Simulation summary

* ($\bar{1}$11) facet of monoclinic HfO$_2$ hydroxylated to 2.3 terminal and 2.3 bridging OH sites per nm², band of the O-H stretch of hydrogen-bonded OH bonded to two Hf (one mode per cell) at the reacting site before the step O-H* + SiMe3Cl → O-SiMe3* + HCl, A$_{cell}$ = 1.3 nm²: rev-vdW-DF2 (remark: not checked against measurements) per-cell infrared absorption intensity for light polarized normal to the surface 38 km/mol
* beta-silicon nitride (#176), vacancy–vacancy complex (VN–VSi), at the N site with 3 Si neighbors (average distance 1.73 Å), spin moment 1 μB in the 0 charge state and 0 μB in the -1 charge state, with the -1 charge state in a metastable structure: hybrid DFT (HSE06) (remark: from an extrapolated curve; such barriers missed their lab check, and real ones can be far lower) classical hole capture barrier at charge -1 from the configuration coordinate diagram 0.63 eV
* wurtzite AlN (P63mc), Ti on Al's site, charge +1, no free-carrier scattering, 1e20 defects/cm³, averaged over directions: HSE06 (partly with r²SCAN force constants) + T-matrix and Boltzmann transport (remark: the same calculation in r2SCAN missed its lab check on dopants that give free carriers) LTC at 300 K with the defect modelled solely by its mass difference ΔM 256 W m-1 K-1
* bare amorphous InGaZnO4, surface Zn atom (bonded to 3 O, and to N of the adsorbate; 1.6 Å below the adsorbate-free surface's top heavy atom) beside intact adsorbed HNMe2, coverage 0.86 per nm²: PBEsol ΔSCF on r²SCAN+rVV10 geometries (remark: its lab check passed, but had no case like this; one small patch, and a learned potential made the glass) zinc 2p3/2 core-electron binding energy shift (ΔCEBE) from the same level in the substrate 0.21 eV
* amorphous In-Ga mixed oxide with a molar In-to-Ga ratio of 1:1, O atom (bonded to 2 In and 1 Ga at 1.83 to 2.15 Å), pristine, quenched model 4: LAK on r²SCAN geometries (remark: such values missed their lab check; a learned potential made the glass) nuclear quadrupole coupling constant C_Q of ¹⁷O 4.31 MHz
* BH$_2$F_ads on tungsten (110): RPBE//rev-vdW-DF2 (remark: the same calculation in rev-vdW-DF2 missed its lab check) chemisorption or physisorption energy (negative if bound) -1.71 eV, formation energy (gas-phase references: BH$_3$, HF, H$_2$) -3.02 eV
* amorphous Al$_2$O$_3$ bearing 7.2 OH groups per square nanometer, surface O atom (bonded to H and Al, and to Mg of the adsorbate; 0.2 Å below the adsorbate-free surface's top heavy atom) beside intact adsorbed MgCp2, 0.90 nm⁻² coverage: HSE06 ΔSCF on r²SCAN+rVV10 geometries (remark: its lab check passed, but had no case like this; one small patch, and a learned potential made the glass; the surface is metastable, as it has a lower form; partly dissociated, with a bond stretched by over 18%; a bond of the surface opens) O 1s core-electron binding energy (CEBE) from the adsorbate-free substrate's vacuum level on a scale anchored to one measured line 536.77 eV, oxygen 1s core-electron binding energy shift (ΔCEBE) from the same level in the substrate 0.78 eV
* LuCu$_5$ (#216), r2SCAN-optimized geometry: LAK + Boltzmann transport with a constant relaxation time (remark: the same calculation in r2SCAN missed its lab check on Hall coefficients for a constant mean free path) ordinary R$_H$ (295 K, B → 0) 2.20 ×10⁻¹⁰ m³/C
* first intermediate in the aqueous cleavage of the Si-Si bond of SiH(OH)-SiH2 in the ring SiH(OH)(SiH2)3 (a cluster model of amorphous silicon) by OH⁻, 3 further explicit waters, etchant at 1 mol/L, associative path; at this point: adduct: ωB97M-V/SMD//B3LYP-D4 Wiberg index of the scissile Si–Si bond to the leaving group 0.91, IAO atomic charge at the Si centre 0.86 e, IAO partial charge of the leaving silicon atom 0.12 e
* Pt substituting for S in free-standing monolayer 1T-PtS$_2$: r²SCAN+rVV10 + SOC (remark: such values missed their lab check) (-1/0) CTL above the VBM 2.31 eV, (-1/0) CTL below the CBM -0.29 eV, (0/-1) charge transition level relative to the vacuum level -4.29 eV
* bixbyite In2O3 (Ia-3), Mo on In's site, in its lowest form at each charge: hybrid DFT (HSE06) (remark: the supercell may bias an open shell's anisotropy; not checked against measurements) formation enthalpy change ΔH$_f$ of the defect (q = +2, E$_F$ = E$_{VBM}$) at -1.5% hydrostatic volumetric strain -38 meV, formation enthalpy change ΔH$_f$ of the defect (q = +2, E$_F$ = E$_{VBM}$) at +1.5% hydrostatic volumetric strain 34 meV, ΔE$_f$ at -2% biaxial strain in the (001) plane, lowest-energy defect orientation, q = +2, E$_F$ = E$_{VBM}$ -14 meV, ΔE$_f$ at +2% biaxial strain in the (001) plane, lowest-energy defect orientation, q = +2, E$_F$ = E$_{VBM}$ 49 meV, ΔE$_{form}$ (-1% strain, uniaxial stress ∥ [110], q = +2, E$_F$ at VBM, most stable orientation) -9 meV, ΔE$_{form}$ (+1% strain, uniaxial stress ∥ [110], q = +2, E$_F$ at VBM, most stable orientation) -11 meV
* Al,Ta-codoped polar orthorhombic ZrO$_2$ (Pca2₁) with 6.25% Al and 6.25% Ta on the cation sites, zero stress, single Zr$_{28}$Al$_2$Ta$_2$O$_{64}$ SQS, homogeneous polarization switching via the tetragonal phase: r²SCAN+rVV10 (remark: not checked against measurements) ferroelectric switching barrier 27.2 meV per formula unit, E$_{reversed}$ − E$_{initial}$ (dopants fixed in place) 3.1 meV per formula unit, spontaneous polarisation along c, taken as half the switched charge 47.5 μC/cm2
* Ru(0001) with 6.0 Cl per nm² on its terrace, etch step *RuOCl2 + *Cl → RuOCl3(g) (the Ru is an adatom, and takes Cl from the terrace), 1.01 nm² cell: rev-vdW-DF2//r²SCAN+rVV10 (remark: not checked against measurements; a structure isn't fully relaxed; its electronic state is in doubt) activation energy 0.18 eV, reverse barrier from the adsorbed products 0.05 eV
* aqueous half-reaction [MoO2F3(H2O)]⁻ + H⁺ + e⁻ ⇌ [MoOF3(OH)(H2O)]⁻: LC-ωPBE-D3(BJ)/SMD//B3LYP-D4 with no outer waters (remark: the same calculation in ωB97M-V/SMD missed its lab check; the method's mean absolute error on like measurements is 0.44 V) standard redox potential (vs. SHE) 0.43 V
* wurtzite-structure GaN containing 8.33 at.% magnesium and 8.33 at.% silicon relative to total cations, (0001) film, in-plane biaxial strain 0%, a single quasi-random Ga$_{40}$Mg$_4$Si$_4$N$_{48}$ configuration: DFT (LDA) (remark: not checked against measurements) c-axis longitudinal acoustic velocity with piezoelectric stiffening 8.23 km/s
* Cu$_2$O(100) model of the Cu native oxide, with 5.6 bridging OH sites per nm², reaction O-H* + Ru(tmm)(CO)3 → O-Ru(CO)3(tmm·H)* (Ru(tmm)(CO)3 = tricarbonyl(trimethylenemethane)ruthenium) at a full inhibitor layer of acetylacetone (enol) (bound by Hacac + OH* → C5H7O2* + H2O; 2.8 per nm²), less one molecule per cell,, supercell area 1.43 nm², p$_{gas}$ = 10 Pa: transition-state theory on rev-vdW-DF2//r²SCAN+rVV10 (remark: not checked against measurements; the product can fall back, so it assumes a further step that takes 1 s; with estimated vibrations) log10 of the site-normalized net reaction rate in s⁻¹ at 150 °C, with competing channels neglected -17.0, log10 of the site-normalized net reaction rate in s⁻¹ at 250 °C, with competing channels neglected -16.4, log10 of the site-normalized net reaction rate in s⁻¹ at 350 °C, with competing channels neglected -16.0
* electron-impact cracking of CF$_3$CF$_2$CH$_3$ gas to CH$_3$CFCF$_3$⁺ + F + 2e⁻, parent molecule: 1,1,1,2,2-pentafluoropropane: PBE0-D3(BJ)//ωB97X-D3(BJ) 0 K thermochemical limit for the reaction 13.45 eV
* bare CoSi2(111), ending in a Si-Co-Si trilayer, surface Co atom (bonded to 7 Si, and to Ti of the adsorbate; 0.5 Å below the adsorbate-free surface's top heavy atom) beside intact adsorbed TiF4, coverage 0.91 per nm²: r²SCAN on r²SCAN+rVV10 geometries Bader charge on Co in the ground state -1.26 e, final-state partial charge on Co from Bader analysis, including the charge of the core hole -0.98 e
* C (carbon) (#227), zinc interstitial defect (Zn$_\text{i}$), +2 charge state, excluding phonon scattering by free carriers: HSE06 (partly with r²SCAN force constants) + T-matrix and Boltzmann transport (remark: the same calculation in r2SCAN missed its lab check on dopants that give free carriers; may not be converged in the phonon mesh; from a small supercell, whose images affect the defect strongly) k$_L$ (300 K, defect conc. 1e17 cm⁻³) 2570 W m-1 K-1, lattice thermal conductivity κ$_L$ (300 K, 1e18 defects/cm³) 2300 W m-1 K-1, κ$_{ph}$ (T = 300 K, n$_{def}$ = 1 × 10¹⁹ cm⁻³) 1330 W m-1 K-1, phonon thermal conductivity at 300 K and a defect density of 1 × 10²⁰ cm⁻³ 366 W m-1 K-1
* Nb on Mo's site beside N on S's site in free-standing monolayer 2H-MoS2: hybrid DFT (HSE06) (remark: such sites, shapes and spins missed their lab check) total spin magnetisation (q = +1) 1 μB, distance from Nb to the nearest N atom, charge state q = +1 1.97 Å, Nb Bader charge, charge state +1 1.86 e, distance from N to the nearest Nb atom, charge state q = +1 1.97 Å, N Bader charge, charge state +1 -1.18 e, total spin magnetisation (q = 0) 0.0 μB
* the gas-phase dissociation GeEtCl⁺ → GeCl⁺ + C2H5: ωB97M-V//ωB97X-D3(BJ) (remark: not checked against measurements) fragmentation energy at 0 K 1.38 eV
* CH$_3$/Si(111) at 1 ML coverage (one CH$_3$ on every topmost Si), etch step (*Si)3Si(CH3) + HF(g) → (*Si)3SiF + CH4(g) (HF replacing CH3), 1.15 nm² slab model: HSE06-D3(BJ)//r²SCAN+rVV10 (remark: its k-points omit Γ, so the gap may be too wide) theoretical E$_{gap}$ (thin slab, incl. surface states, before reaction) 1.81 eV, highest occupied level of the slab relative to the vacuum level before reaction -4.37 eV, energy of the lowest unoccupied state of the initial slab, referenced to vacuum -2.56 eV, theoretical HOMO–LUMO gap of the thin slab at the transition state, including surface states 1.79 eV, theoretical electronic gap of the thin product slab (surface states included, no gas-phase products present) 1.80 eV, E$_{HOMO}$ − E$_{vac}$ of the slab (after the step, any gaseous product desorbed) -4.58 eV
* aqueous equilibrium [B(OH)4]⁻ + C3H4O4 ⇌ [B(C3H2O4)(OH)2]⁻ + 2 H2O, ligand, in any protonation state: malonate: ωB97M-V/SMD//B3LYP-D4 with 12 explicit outer waters plus a DLPNO-CCSD(T) correction found without them (remark: not checked against measurements, and ωB97M-V/SMD's mean absolute error on binding constants is 1.8 log units) log10(K$_{eq}$) at T = 25 °C 8.0
* LiNbO3-type lithium tantalate, phosphorus interstitial defect (P$_\text{i}$), chemical potentials referenced to the elemental phases: rev-vdW-DF2 with HSE06 band edges (remark: a lower state may be missing; an unsure finite-size correction; not checked against measurements) formation energy ΔE$_f$ with the Fermi level at the center of the bandgap -0.68 eV, stable charge state q at midgap E$_F$ 5 e
* amorphous 4:2:3 indium-gallium-zinc oxide, Zn atom (neighbours O at 1.88, 1.90 and 1.98 Å; H at 1.75 Å; nearest metal Ga at 2.98 Å; 1.75 Å from the defect) at an O vacancy holding one H (charge 0; as H on metal; the missing O was bonded to 2 In and 1 Zn; nearest metals In at 1.8 Å, Zn at 2.0 Å, In at 2.2 Å, In at 3.5 Å and Ga at 3.5 Å): LAK on r²SCAN geometries (remark: not checked against measurements; a learned potential made the glass; it may ionize in a larger cell; the isotropic part lacks core polarization; this form is never the stable one in HSE06) ⁶⁷Zn isotropic hyperfine parameter A$_{iso}$ 21.7 MHz, ⁶⁷Zn HFC tensor principal value of least magnitude 14.2 MHz, intermediate-magnitude principal component of the zinc-67 hyperfine interaction 16.4 MHz, principal ⁶⁷Zn hyperfine coupling constant of largest magnitude 34.6 MHz
* Ni/Si-terminated NiSi(111) slab with Ti substituted for one of its top-layer Si atoms, cell edges b₀ < a₀ < c₀: r²SCAN+rVV10 on rescaled rev-vdW-DF2 geometries (remark: the same calculation in rev-vdW-DF2 missed its lab check on pure metals) substitution energy of Ti for Si relative to bulk Ti and bulk Si 0.11 eV, solute segregation energy (zero at the corresponding site 4.9 Å deep, negative where this site is more stable) -0.40 eV
* clean Ag(111) surface after uptake of 6.9 I atoms/nm², removal of one surface atom as AgI(g), A = 0.86 nm² per surface cell: RPBE//r²SCAN+rVV10 (remark: not checked against measurements; a rebuilt layer, which a real surface needn't reach; an upper bound) energy cost of removal at the easiest site found, with any ligands abstracted from the surface 0.75 eV
* monoclinic (P21/c) HfO2 with Mg on 3.12% of the cation sites and compensating vacancies on 1.56% of the O sites, clamped to the polar phase's (001) plane at -1% biaxial strain, in its own lowest orientation, one quasi-random Hf31MgO63 cell: r²SCAN+rVV10 mean atomic charge of Mg from Bader analysis 1.76 e, mean atomic charge of Hf from Bader analysis 2.71 e, mean atomic charge of O from Bader analysis -1.36 e
* decomposition of chemisorbed or physisorbed CHNH$_2$ to surface-bound CNH$_2$ and H on Hf/N-terminated HfN(100): rev-vdW-DF2 (remark: this method missed its lab check; the program warned about an electronic state) activation energy from the adsorbed reactant 1.16 eV
* gas-phase ion-pair formation e⁻ + ZrF(NMe2) → ZrF⁺ + NMe2⁻ + e⁻: PBE0-D3(BJ)//ωB97X-D3(BJ) (remark: not checked against measurements; a ground state's spin is unsure) 0 K thermochemical limit for the reaction 10.14 eV
* wurtzite-structure AlN containing 8.33 at.% magnesium and 8.33 at.% zirconium relative to total cations, no applied stress, one SQS realization with cell contents Al$_{40}$Mg$_4$Zr$_4$N$_{48}$: r²SCAN+rVV10 static dielectric constant perpendicular to c at fixed strain 8.60, κ$_{33}$ (static, fixed strain) 11.14
* W substituting for Zr in free-standing monolayer 1T-ZrS$_2$: r²SCAN+rVV10 (remark: not checked against measurements) formation energy when neutral (from bcc W and hcp Zr) 4.57 eV